Crystal, Space group, System, Functional, Remark, Defect formation enthalpy ΔH_f [eV]
Y4Sc3InN8, P2/m, "neutral N vacancy (site 2 of 4), 32-atom cell, from the pure elements", BEEF-vdW, doubtful: it includes the strain energy of another functional's geometry, 3.56
SnGeSi2O8, P2, "point defect V_Si (q = 0) (site 1 of 2), 24-atom cell, from the pure elements", LAK, doubtful: it includes the strain energy of another functional's geometry, 14.16
TeOSe, P21/m, "point defect V_Te (q = 0), 24-atom cell, from the pure elements", r²SCAN+D3(BJ), doubtful: the cell's symmetry or starting geometry may have kept it from a lower structure, 2.71
La2ScPd4Si3, P-4m2, "neutral Pd vacancy (site 3 of 3), 30-atom cell, from the pure elements", HSE06, doubtful: it includes the strain energy of another functional's geometry, 2.45